Ca-Zr co-doped h-BN-like GaN (16.7% Ca, 16.7% Zr of cation sites), constrained to be planar, epitaxial constraint: wurtzite-phase (0001), biaxial strain -2%, single quasirandom configuration, Ga32Ca8Zr8N48 by r²SCAN+rVV10 -> ECN of N 2.9, average length of bonds to N 1.909 Å
zinc-blende-type AlN alloyed with Ca and Sn at cation fractions of 16.7% and 16.7%, respectively, fully relaxed, single Al32Ca8Sn8N48 SQS by r²SCAN+rVV10 -> ECN of N 3.5, average length of bonds to N 1.946 Å
rock salt GaN with Mg on 12.5% of the cation sites and Sn on 12.5% of the cation sites, stress-free, one quasi-random Ga36Mg6Sn6N48 cell by r²SCAN+rVV10 -> ECN of N 5.9, average length of bonds to N 2.132 Å
polar orthorhombic (Pca21) Hf0.5Zr0.5O2 with N on 3.12% of the anion sites and F on 3.12% of the anion sites, stress-free, one quasi-random Hf16Zr16O60N2F2 cell by r²SCAN+rVV10 -> ECN of N 4.0, average length of bonds to N 2.127 Å, ECN of F 2.9, average length of bonds to F 2.242 Å
Ca-Ti co-doped h-BN-like AlN (16.7% Ca, 16.7% Ti of cation sites), constrained to be planar, epitaxial constraint: wurtzite-phase (0001), biaxial strain -3%, single quasirandom configuration, Al32Ca8Ti8N48 by r²SCAN+rVV10 -> ECN of N 3.1, average length of bonds to N 1.851 Å